According to r²SCAN+rVV10, Cs₂TiSeS₂ in #63 has a mean Cs Bader volume of 37.3 Å^3, a mean Ti Bader volume of 9.8 Å^3, a mean Se Bader volume of 43.9 Å^3 and a mean S Bader volume of 30.3 Å^3.
According to DFT-r2SCAN, V₆GaP in #200 has a mean V Bader volume of 11.4 Å^3, a mean Ga Bader volume of 16.5 Å^3 and a mean P Bader volume of 17.5 Å^3.